DFT results

With r²SCAN with semicore states, we obtain for an O atom (bonded to 4 In at 2.11 to 2.28 Å) (the lower in coupling of 2 such) in amorphous In-Zn oxide (In:Zn = 2:1) (defect-free, quenched sample 4) (remark: such values missed their lab check; a learned potential made the glass) a NQCC C_Q for ¹⁷O of 1.78 MHz.